Calculated properties

Crystal; Space group; System; Method; Remark; Formation energy for EF in the middle of the band gap [eV]; Favoured charge state with the Fermi energy at the middle of the band gap [e]
rhombohedral ZnInGaO4; R3m; Pb_Ga, with the pure elements as reservoirs; rev-vdW-DF2 with HSE06 band edges; not checked against measurements; 3.25; 1